First-principles data

BPSG oxide with atomic ratios B/Si = 3/14 and P/Si = 2/14 (simulation cell Si28B6P4O75), one Cl2 molecule, at one cell's bottleneck, in a ring of 8 Si, 1 B, 2 P and 11 O atoms, centred 1.82 Å from the nearest atom of the undisturbed glass, closest contact Cl to O 2.68 Å; r2SCAN+rVV10 (remark: the glass is a bond-switching model); length of the jump through the saddle point 3.9 angstrom; Δr_max of the glass atoms (initial to final state of the jump) 0.8 angstrom; ΔE‡ for that one hop from the shallower to the deeper site (coarser settings) 0.69 eV; activation energy for that single hop out of the deeper well (coarser computational settings) 0.74 eV
silicon-rich amorphous SiN:H containing 13 at.% hydrogen (modeled as Si52N56H16), one NH3 molecule, at one cell's bottleneck, in a ring of 8 Si and 7 N atoms, centred 1.47 Å from the nearest atom of the undisturbed glass, closest contact H to H 1.57 Å; r2SCAN+rVV10 (remark: the glass is a bond-switching model; for the intact gas, which may also react with the glass; one of the path's saddles is unconfirmed, so the barrier may be too low; a lower path may be missing); length of the jump through the saddle point 3.6 angstrom; Δr_max of the glass atoms (initial to final state of the jump) 2.4 angstrom; ΔE‡ for that one hop from the shallower to the deeper site (coarser settings) 1.61 eV; activation energy for that single hop out of the deeper well (coarser computational settings) 3.60 eV